Calculated properties

Compound; Symmetry; System; Functional; Remark; Result
amorphous multicomponent oxide with In, Ga and Zn cations in a mole ratio of 2:1:1; -; "H atom (of a hydroxyl; nearest O at 0.966 and 2.12 Å; its O has In at 2.12 Å (which has 6 O), In at 2.12 Å (6 O)) at interstitial H (charge +1; as a hydroxyl; nearest metals In at 2.5 Å, In at 2.5 Å, Ga at 2.5 Å, Ga at 2.5 Å and In at 2.9 Å)"; HSE06 on r2SCAN geometries; "such values missed their lab check, which had only other elements; a learned potential made the glass"; "²H quadrupole coupling constant C_Q 0.297 MHz; EFG asymmetry parameter η 0.03"
2H-MoSe2 (P63/mmc) with V on 4.17% of the Mo sites (6.7×10²⁰ cm⁻³); -; bulk layered crystal, periodic array of neutral dopants, at the undoped r2SCAN+rVV10 lattice; r2SCAN on r2SCAN+rVV10 geometries; the same calculation in HSE06 missed its lab check; SOC-induced change in optical effective mass (undoped host, rigid bands, same hole concentration) 0.0 %
cubic AuAl2; No. 225; free-standing (110) slab, 0.85 nm thick,, 4 atomic layers; DFT (r2SCAN); -; "relaxed interlayer spacing d_1,2 (layers numbered from the top) 2.082 Å; relaxed interlayer spacing d_2,3 (layers numbered from the top) 2.114 Å; relaxed interlayer spacing d_3,4 (layers numbered from the top) 2.082 Å"
amorphous multicomponent oxide with In, Ga and Zn cations in a mole ratio of 3:1:1; -; "In atom (bonded to 4 O and 1 H; to 5 O without the defect; 1.93 Å from the defect) at an O vacancy holding one H (charge -1; as H on metal; the missing O was bonded to 2 In, 1 Ga and 1 Zn; nearest metals Zn at 2.0 Å, Ga at 2.1 Å, In at 2.3 Å, In at 2.5 Å and In at 3.2 Å)"; LAK on r2SCAN geometries; "such values missed their lab check, which had only other elements; a learned potential made the glass; it may ionize in a larger cell; metals trap two of the electrons, and in HSE06 such forms are almost never as stable as charge +1"; C_Q(¹¹⁵In) -214 MHz
Mg-decorated (11-21)[1-100] symmetric tilt grain boundary in hcp Ru; -; substituting for Ru, 1.19 solute atoms per nm²; LAK + Landauer transport; "the same calculation in r2SCAN missed its lab check on pure metals' clean boundaries; may not be converged"; "segregation-induced change in GB specific resistance 0.109 fΩ m²; area-normalized resistance 0.507 fΩ m²; mean electron reflection probability 44.3 %; Landauer–Büttiker conductance per unit area 0.8736 ×10¹⁵ S/m²"
anion-site As-doped (4.17%) layered hexagonal Al0.67Sc0.33N, constrained flat; -; stress-free, one quasi-random Al32Sc16N46As2 cell; DFT (r2SCAN); not checked against measurements; "cell parameter a 3.488 Å; c lattice parameter 4.294 Å"
tetragonal W2N; No. 141; free-standing [100] NW (diameter 0.93 nm), 24 atoms per repeat, as W16N8, 300 K, current along the wire; PBEsol + non-self-consistent spin-orbit coupling on rescaled r2SCAN geometries; not checked against measurements; "ballistic-limit conductance (chemical potential shift Δμ = -0.2 eV) 4.01 G₀; ballistic-limit conductance (chemical potential shift Δμ = -0.1 eV) 3.85 G₀; ballistic-limit conductance (chemical potential shift Δμ = +0.1 eV) 4.71 G₀; ballistic-limit conductance (chemical potential shift Δμ = +0.2 eV) 3.32 G₀"
fluorite CaF2; -; K(Ca); hybrid DFT (HSE06); -; "nearest-neighbour K–F distance, charge state +1 2.50 Å; off-centre displacement of the K atom at charge +1 0.08 Å; nearest-neighbour K–F distance, charge state 0 2.51 Å; off-centre displacement of the K atom at charge 0 0.05 Å"
HF + SiF3(SiH2SiH3) → SiF4 + Si2H6 (in water); -; undissociated molecules at 1 mol/L in pure water, no explicit solvent; LC-ωPBE-D3(BJ)/SMD//B3LYP-D4; "checked against only a few measurements; the continuum hydrates HF too weakly"; ΔG_rxn at 25 °C -113.2 kJ mol⁻¹
monolayer MoS2 decorated with O at 5.7 per nm²; -; recoil ejection of SO2 from the surface, kick along the outward normal to the group SO2 as a whole, which has 2 S-O and 1 S-Mo bonds to the surface and whose S lies 1.18 Å below the highest atom, 1.40 nm² cell at 0 K; r2SCAN molecular dynamics; not checked against measurements; "kinetic energy left in the outward centre-of-mass motion of SMoO6 once free of the surface, estimated for a recoil of 4.572 eV 0.35 eV; kinetic energy left in the outward centre-of-mass motion of SO3 once free of the surface, estimated for a recoil of 5.664 eV 0.12 eV; kinetic energy left in the outward centre-of-mass motion of SO3 once free of the surface, estimated for a recoil of 6.304 eV 0.83 eV; kinetic energy left in the outward centre-of-mass motion of SO3 once free of the surface, estimated for a recoil of 7.222 eV 0.93 eV; kinetic energy left in the outward centre-of-mass motion of SO3 once free of the surface, estimated for a recoil of 7.619 eV 0.55 eV"
bare β-Si3N4(10-10); -; "surface N atom (bonded to 3 Si; 2.0 Å below the adsorbate-free surface's top heavy atom; one of 2 alike) beside intact adsorbed acetic acid, coverage 0.76 per nm²"; r2SCAN ΔSCF on r2SCAN+rVV10 geometries; "its lab check passed, but had no case like this; at best metastable, as a reacted form is lower; a bond of the surface opens"; "N 1s core ionization energy (relative to the vacuum level of the surface with no adsorbate, calibrated using one experimental peak) 403.17 eV; ΔBE(N 1s) vs. the substrate peak -0.34 eV; initial-state contribution to the N 1s core-level shift relative to the substrate peak -0.15 eV; N 1s final-state shift vs. the substrate line -0.19 eV"
the reaction RhH(PF3)4(g) + 1/2 O3(g) → Rh(s) + 4 PF3(g) + 1/2 O2(g) + 1/2 H2O(g); -; -; ωB97M-V with measured sublimation enthalpies; this method missed its lab check; change in enthalpy on reaction, ΔH, at 298 K -0.71 eV